Simulation summary

When Ge5Se6 [C2/m] is calculated with PET-OMat-S (machine-learned potential), the B0 is 37 GPa.
When the (110) surface of NiAg8 [I4/mmm] (18.0 Å film) is calculated with r²SCAN, the density of states within about 0.2 eV of the Fermi energy is 0.322 states/eV per atom.
When La-site Sr (Sr(La)) in fergusonite lanthanum niobate [C2/c] (1 in 4) is calculated with r²SCAN, the substitutional energy is 4.4 eV.
When iridium [I4/mmm] is calculated with vdW-DF-cx, the density of states within about 0.4 eV of the Fermi energy is 0.976 states/eV per atom.